Calculated properties

With DFT (r2SCAN), we obtain for Fe2IrRh3Pt3 (Cm) (+1% biaxial strain in the (010) plane) (remark: not the ground state) a calculated bandgap energy of 0.00 eV. With rVV10, we obtain for rhombohedral ordered MoS0.5Se0.5Te (#160) a heat of formation of -0.44 eV per atom. Calculations on tetragonal Os-Pt-Ni compound OsPt6Ni (#123) with DFT (PBEsol) yield a heat of formation of 0.03 eV per atom. With DFT (PBEsol), we obtain for tetragonal IrAlO4 (iridium aluminum oxide) (#109) a V/N of 9.7 Å³/atom. Calculations on rhombohedral Ti6AgSe8 (titanium silver selenide) (#148) with SevenNet-l3i5 (machine-learned potential) yield a C44 of 12.50 GPa, a Voigt-Reuss-Hill Poisson ratio ν_VRH of 0.365, an isotropic aggregate VP of 3.408 km/s, a S-wave velocity of the polycrystalline material of 1.571 km/s and an elastic-constant Debye temperature TD of 185.3 K. With DFT (LDA), we obtain for a 2D sheet of ScSb3Se4Te2 (uniaxial ΔL/L0 = +2% along the in-plane direction orthogonal to a shortest lattice vector) (remark: doubtful) a VBM depth below vacuum of 5.87 eV. Measurements on unstrained HfPd2In (Heusler, Fm-3m) find a band gap of 0 eV (a metal, no gap). Calculations on tetragonal Hf-Pd-In compound HfPd2In (#123) (uniaxial strain ε = -0.75% along [100]) with LDA (VWN) yield a calculated bandgap energy of 0.00 eV. Calculations on orthorhombic Cu2Au3Ge (copper gold germanide) (#65) with hybrid DFT (HSE06) (remark: doubtful: it relaxed to a cell whose proportions differ from the given one's by over 8%) yield a heat of formation of 0.01 eV per atom.